r²SCAN predicts that an In atom (bonded to 5 O; 3.92 Å from the defect) at an O vacancy holding one H (charge -1; as H on metal; the missing O was bonded to 1 Ga and 2 Zn; nearest metals Ga at 1.8 Å, Zn at 2.1 Å, Zn at 2.6 Å, In at 2.9 Å and Ga at 3.1 Å) in InGaZnO$_4$ in a low-density amorphous state at 5.53 g/cm³ (remark: such values missed their lab check, which had only other elements; a learned potential made the glass; the structure isn't a minimum in HSE06; it may ionize in a larger cell; metals trap two of the electrons, and in HSE06 such forms are almost never as stable as charge +1; includes a lasting rearrangement of the glass) has an indium-115 quadrupolar coupling C_Q of 160 MHz and a quadrupolar asymmetry of 0.48.